| formula | theory | remark | result |
|---|---|---|---|
| the reaction Ru(EtCp)2* → Ru(cyclo[C(CH2CH2)CHCHCHCH])(EtCp)* + H* on Al/Ru-terminated RuAl(110) | optB88-vdW//rev-vdW-DF2 | the same calculation in rev-vdW-DF2 missed its lab check | reaction barrier measured from the adsorbed reactant 0.80 eV; apparent activation energy relative to the gas-phase reactant -0.55 eV |
| elementary step CH$_2$C* → CH$_2$* + C* on Ni$_2$Al$_3$(10$\bar{1}$1) with Al termination | rev-vdW-DF2 | this method missed its lab check | reaction barrier measured from the adsorbed reactant 1.73 eV |